DFT results

r2SCAN run on C54 RuAl2, ε_biax = -1% in the (100) plane finished: elastic strain energy = 3.655 meV per atom, average of the two in-plane principal stresses (tension taken as positive) = -4.342 GPa
PBEsol run on In4AlAs4Sb (R3m), +2.25% shear, axes [1-100] and [11-20] finished: elastic strain energy = 1.305 meV per atom, stress in shear = 0.665 GPa
PET-OMat-S (machine-learned potential) run on D019 Fe3Ga, under uniaxial strain of +1.6% in the [0001] direction finished: elastic strain energy = 2.109 meV per atom, uniaxial stress (+ tensile, − compressive) = 3.505 GPa
MACE-MPA-0 (machine-learned potential) run on MgCd3Hg2Te6 (P3m1), +1.2% uniaxial strain along [1-100] finished: elastic strain energy = 0.571 meV per atom, uniaxial stress (+ tensile, − compressive) = 0.424 GPa
SevenNet-l3i5 (machine-learned potential) run on Y3Ru2In (P4/mmm), -2% biaxial strain in the (110) plane finished: elastic strain energy = 4.018 meV per atom, average of the two in-plane principal stresses (tension taken as positive) = -1.476 GPa
PET-OMAD-S (machine-learned potential) run on ordered Mg0.75Zn0.25O (Pmmm), ε_biax = -2.4% in the (001) plane finished: elastic strain energy = 13.20 meV per atom, average of the two in-plane principal stresses (tension taken as positive) = -9.492 GPa
Stillinger-Weber (force field) run on CdHgZn2Se4 (P-42m), +4.5% shear strain between [110] and [001] finished: elastic strain energy = 4.365 meV per atom, stress in shear = 1.253 GPa
OFR2 run on intermetallic LaAuSn (P6_3mc), +2% (0001) biaxial strain, out-of-plane dimension fixed finished: elastic strain energy = 12.98 meV per atom, average of the two in-plane principal stresses (tension taken as positive) = 3.812 GPa